DFT results

Calculations on monoclinic Zn2SSe [Cm] with PET-OMat-S (machine-learned potential) yield an energy relative to the Cm order with 44% unlike pairs of 1.132 meV/atom.
With MACE-MPA-0 (machine-learned potential), we obtain for Ga2AlN3 [Cm] (Cm order with 50% unlike pairs) an energy relative to the Cm order with 44% unlike pairs of -2.433 meV/atom.
With DFT-LDA, we obtain for monoclinic In4Se5S3 [Cm] (Cm order with 52% unlike pairs) (remark: doubtful: it includes the strain energy of another functional's geometry) an energy relative to the Cm order with 44% unlike pairs of -3.342 meV/atom.